{"formula": "VMg₄O₅(110) surface", "sg": "I4/m, no. 87", "case": "MgO-terminated, with MgO and VO beneath, from the bulk band edges", "xc": "r2SCAN+U", "electron affinity [eV]": 0.24}
{"formula": "BiZnSr₂N(001) surface", "sg": "P2₁/m, no. 11", "case": "Sr-terminated, with Bi beneath, from the bulk band edges", "xc": "r2SCAN+rVV10", "electron affinity [eV]": 1.99}
{"formula": "SnZn₂SiP₄(001) surface", "sg": "I-4, no. 82", "case": "terminated by a half layer of ZnSn, with 2 P beneath, from the bulk band edges", "xc": "DFT-HSE06", "electron affinity [eV]": 3.02}
{"formula": "double perovskite MoZnBa₂O₆(100) surface", "case": "terminated by a half layer of Ba, with O beneath, from the bulk band edges", "xc": "DFT-r2SCAN", "electron affinity [eV]": 1.69}
{"formula": "Nb₃In₂F₉(110) surface", "sg": "C2/m, no. 12", "case": "InF-terminated, with F beneath, from the bulk band edges", "xc": "DFT-HSE06", "electron affinity [eV]": 2.57}
{"formula": "Ti2Ni2GaSb", "sg": "I-42d", "case": "(001) surface, ending in Ti over GaSb, from the bulk band edges", "xc": "DFT-r2SCAN", "electron affinity [eV]": 3.88}
{"formula": "anti-K2NiF4-type Ba₄As₂O(001) surface", "case": "Ba-terminated, with As beneath, from the bulk band edges", "xc": "r2SCAN+rVV10", "electron affinity [eV]": 2.31}
{"formula": "IrRuBiBa₃O₉(110) surface", "sg": "Cc, no. 9", "case": "terminated by a half layer of Ba₂Bi₂, with O and 2 O beneath, from the bulk band edges", "xc": "DFT-r2SCAN", "electron affinity [eV]": 2.67}